{"compound": "low-density a-InGaZnO4 (ρ = 5.53 g/cm³)", "system": "O atom (bonded to 1 Ga and 3 Zn at 1.87 to 2.08 Å), undefected host, quenched structure no. 1", "method": "LAK on r2SCAN geometries", "remark": "such values missed their lab check; a learned potential made the glass", "nuclear quadrupole coupling constant C_Q of ¹⁷O [MHz]": -1.19}